compound & space group & system & functional & result \\
\hline
In$_2$Ni$_2$Co$_2$CdMg & P$\bar{4}$m2 & at 4 GPa & MS-PBEl & N(E) within ~0.2 eV of E$_F$ 0.480 states/eV per atom; electron spin polarization in an energy window around E$_F$ -17.96 %; max. atomic spin moment m$_s$ 1.378 μB \\
L11 CuPt & - & +1.6% biaxial strain in the (10-10) plane, other dimensions held & LDA & N(E) within ~0.2 eV of E$_F$ 0.409 states/eV per atom; mean carrier speed at the Fermi energy 7.704 10⁵ m/s; strain energy per atom 11.10 meV per atom; ⟨σ$_∥$⟩ (tension positive) 8.091 GPa \\
Sn$_4$PtIrCaSr & Amm2 & +0.5% biaxial strain in the (001) plane & HSE06 & N(E) within ~0.2 eV of E$_F$ 0.306 states/eV per atom; strain energy per atom 0.734 meV per atom; ⟨σ$_∥$⟩ (tension positive) 0.947 GPa \\
Mo$_3$NbTa$_2$ & R$\bar{3}$m & on the lattice of Hf2NbMo3 & HSE06 & N(E) within ~0.2 eV of E$_F$ 0.478 states/eV per atom; G$_{VRH}$ 72.46 GPa; Young's modulus (Voigt–Reuss–Hill average) 192.6 GPa; elastic stiffness coefficient c$_{11}$ 299.2 GPa; elastic stiffness coefficient c$_{12}$ 148.9 GPa; elastic stiffness coefficient c$_{13}$ 125.2 GPa \\
Ag2S3 & R-3m & at 7.5 GPa & HISS & N(E) within ~0.2 eV of E$_F$ 0.269 states/eV per atom \\
TiNa$_2$N$_2$ & P$\bar{3}$m1 & - & GAM & N(E) within ~0.2 eV of E$_F$ 0.294 states/eV per atom; elastic stiffness coefficient c$_{11}$ 169.1 GPa; elastic stiffness coefficient c$_{12}$ 47.31 GPa; elastic stiffness coefficient c$_{13}$ 9.90 GPa; elastic stiffness coefficient c$_{33}$ 55.45 GPa; elastic stiffness coefficient c$_{44}$ -0.02 GPa \\
ZrHf$_3$C$_3$N & Amm2 & - & r²SCAN & N(E) within ~0.2 eV of E$_F$ 0.157 states/eV per atom \\
Ta & Im$\bar{3}$m & +2.25% shear strain between [001] and [110] & r²SCAN & N(E) within ~0.2 eV of E$_F$ 1.289 states/eV per atom; mean carrier speed at the Fermi energy 6.079 10⁵ m/s; strain energy per atom 1.869 meV per atom; stress in shear 1.518 GPa \\
WMoN2 & P-6m2 & on the lattice of NbMoN2 & PBEsol & N(E) within ~0.2 eV of E$_F$ 0.529 states/eV per atom; mean carrier speed at the Fermi energy 6.133 10⁵ m/s; G$_{VRH}$ 153.6 GPa; Young's modulus (Voigt–Reuss–Hill average) 400.9 GPa; elastic stiffness coefficient c$_{44}$ 100.7 GPa; Poisson's ratio (Voigt–Reuss–Hill average) 0.305 \\
AuCuIn2O2Se2 & P-4m2 & - & WC & N(E) within ~0.2 eV of E$_F$ 0.284 states/eV per atom \\
TaB & Fm-3m & - & PBEsol & N(E) within ~0.2 eV of E$_F$ 0.183 states/eV per atom; mean carrier speed at the Fermi energy 6.302 10⁵ m/s; G$_{VRH}$ 172.9 GPa; Young's modulus (Voigt–Reuss–Hill average) 427.2 GPa; elastic stiffness coefficient c$_{11}$ 619.3 GPa; elastic stiffness coefficient c$_{12}$ 93.77 GPa \\
Hf6Al2PN & C2/m & - & PBEsol & N(E) within ~0.2 eV of E$_F$ 0.505 states/eV per atom \\
Zn$_2$Mg & C2/c & +1.5% biaxial strain in the (001) plane & r2SCAN+D4 & N(E) within ~0.2 eV of E$_F$ 0.251 states/eV per atom \\
Zn$_2$CoMn & I4/mmm & at 6 GPa & r²SCAN & N(E) within ~0.2 eV of E$_F$ 0.267 states/eV per atom; mean carrier speed at the Fermi energy 7.180 10⁵ m/s; electron spin polarization in an energy window around E$_F$ -9.87 %; max. atomic spin moment m$_s$ 3.605 μB; μ$_{orb}$ of the most magnetic element 0.007 μB \\
Rh2CoAs & I4/mmm & - & r²SCAN & N(E) within ~0.2 eV of E$_F$ 0.369 states/eV per atom; mean carrier speed at the Fermi energy 5.386 10⁵ m/s; electron spin polarization in an energy window around E$_F$ 12.48 %; max. atomic spin moment m$_s$ 1.947 μB; μ$_{orb}$ of the most magnetic element 0.072 μB \\
NiRu$_3$ & Pmm2 & +0.75% biaxial strain in the (001) plane & r²SCAN & N(E) within ~0.2 eV of E$_F$ 0.982 states/eV per atom; mean carrier speed at the Fermi energy 3.679 10⁵ m/s; strain energy per atom 2.315 meV per atom; ⟨σ$_∥$⟩ (tension positive) 4.229 GPa \\